PBE run on CdZnCl4 (cadmium zinc chloride), atomically thin sheet, on the lattice of MgZnCl4 finished: CBM depth below vacuum = 3.53 eV
PBE run on ClCrP, atomically thin sheet (remark: doubtful) finished: CBM depth below vacuum = 5.53 eV